Simulation summary

Q: What does DD-PBE0 on HSE06 geometries give for the P–Ca complex (P_N–Ca_Ga) in wurtzite GaN (P6₃mc, no. 186) (charge 0, spin 1/2, about C3v symmetry, nucleus: Ga with 3 N at 1.91 to 1.95 Å and 1 P at 2.23 Å, 2.23 Å from the atom with the most spin, mean of 3 alike)?
A: The ⁶⁹Ga nuclear quadrupole coupling eQV_zz/h is 18.1 MHz and the site spin magnetisation (Voronoi-cell integration) is 0.005 electrons.

Task: estimate the r2SCAN on HSE06 geometries result for Sb at the Ga position in monoclinic Ga₂O₃ (charge +1, spin 1/2, on the Ga site with 6 O at a mean 2.00 Å, about Cs symmetry, nucleus: Ga with 4 O at 1.82 to 1.89 Å, 3.51 Å from the atom with the most spin, mean of 3 alike) (remark: this charge is never the stable one).
Answer: ⁶⁹Ga nuclear quadrupole coupling eQV_zz/h 20.6 MHz and site spin magnetisation (Voronoi-cell integration) 0.004 electrons